{"compound": "tetragonal La5Ag3", "space_group": "P4/mmm", "system": "Y_La (next to 8 Ag and 6 La), site fraction 1/20", "method": "hybrid DFT (HSE06)", "average DOS within approximately ±0.4 eV of the Fermi level [states/eV per atom]": 0.959}
{"compound": "triclinic silver bichromate (Ag2Cr2O7)", "space_group": "P-1", "method": "DFT (r2SCAN)", "remark": "doubtful: a label or description may not fit the structure that was computed", "cell length a [Å]": 6.791, "cell length b [Å]": 6.982, "length of lattice vector c [Å]": 7.059}
{"compound": "Ba2GeO2Te2", "space_group": "P21/m", "system": "(110) surface, 9.3 Å film", "method": "hybrid DFT (HSE06)", "calculated E_g (direct) [eV]": 1.686}
{"compound": "La8Ag2Al", "space_group": "C2/m", "system": "(110) surface, 9.8 Å film", "method": "BLYP", "remark": "doubtful: it includes the strain energy of another functional's geometry", "γ_surf [J/m^2]": 0.8}